DFT results

## monoclinic Li₂Mn₃Cl₂F₈ [No. 8]
r²SCAN results
mean atomic volume: 14 Å³ per atom

## tetragonal Hf₆Pt₂O [No. 139]
r²SCAN results
mean atomic volume: 18 Å³ per atom

## ZnBe3ReN5 [Cc]
r²SCAN+rVV10 results
mean atomic volume: 9 Å³ per atom

## orthorhombic (BrCl)(ICl) [No. 39]
r²SCAN+D4 results
mean atomic volume: 32 Å³ per atom